DFT results

ordered AgGaTe1.5Se0.5(110) surface in #5, terminated by Se over Ga, from the bulk band edges; HSE06; ionization energy: 5.64 eV
MoCr2Sr3O9(10-11) surface in #164, terminated by half a plane of SrO over CrO2, SrO and MoO2, from the bulk band edges; HSE06; ionization energy: 5.36 eV
C2H5CuINS(11-20) surface in #159, terminated by H over 2 H, from the bulk band edges; HSE06; ionization energy: 4.67 eV
Sr2Co(PO4)2 in P21/c, (010) surface, ending in Sr over O, from the bulk band edges; HSE06; ionization energy: 5.93 eV